Calculated properties

DFT-r2SCAN run on hexagonal Hf2SiC (P63/mmc) finished: formation energy per atom = -0.85 eV per atom